Simulation summary

At the ωB97M-V//ωB97X-D3(BJ) level, gaseous IrBr2 (name: iridium dibromide) shows an Ir 5d character of the added electron's orbital in the geometry-optimised anion of 92 %, a Br 4p character of the added electron's orbital in the geometry-optimised anion of 7 % and an excess-electron orbital RMS radius (optimised anion) of 1.3 Å. According to ωB97M-V//ωB97X-D3(BJ), gaseous IrClBr3 (name: tribromochloroiridium) has an Ir 5d character of the added electron's orbital in the geometry-optimised anion of 64 %, a Br 4p character of the added electron's orbital in the geometry-optimised anion of 27 %, a Cl 3p character of the added electron's orbital in the geometry-optimised anion of 9 % and an excess-electron orbital RMS radius (optimised anion) of 1.9 Å. According to ωB97M-V//ωB97X-D3(BJ), gaseous IrF(NH2) (name: amidofluoroiridium) has an Ir 5d character of the added electron's orbital in the geometry-optimised anion of 96 % and an excess-electron orbital RMS radius (optimised anion) of 1.1 Å. According to ωB97M-V//ωB97X-D3(BJ), gaseous Ir(N2) (name: (dinitrogen)iridium) (remark: a ground state's spin is unsure) has an Ir 5d character of the added electron's orbital in the geometry-optimised anion of 99 % and an excess-electron orbital RMS radius (optimised anion) of 1.1 Å.